Simulation summary

Compound	Symmetry	Theory	Reflectivity (450 nm) [%]	Reflectivity (550 nm) [%]	Reflectivity (633 nm) [%]	Reflectivity (650 nm) [%]
ZrTe2	C2/m	r²SCAN+rVV10	44	44	40	39
Cu2Ga3Mg3	Cmcm	DFT (r2SCAN)	69	66	70	71
PTiV2	Cmcm	DFT (r2SCAN)	52	54	54	55
InSr2	Pnma	DFT (r2SCAN)	49	58	54	53
AlPdTiZn	F-43m	DFT (r2SCAN)	39	40	48	50
In2Se6Ta3	P-6m2	r²SCAN+rVV10	47	38	36	37
BaInNi5P2	P4/mmm	DFT (r2SCAN)	43	50	52	52
MgNi2Ta	P4/mmm	DFT (r2SCAN)	47	50	59	60
AlGa2Sc	P4/mmm	DFT (r2SCAN)	70	69	63	63
Al10Ir2La	Cmcm	DFT (r2SCAN)	59	62	59	59
Fe4MgTa	F-43m	DFT (r2SCAN)	52	60	56	56
Co2Hf8Pt	C2/m	DFT (r2SCAN)	51	51	54	54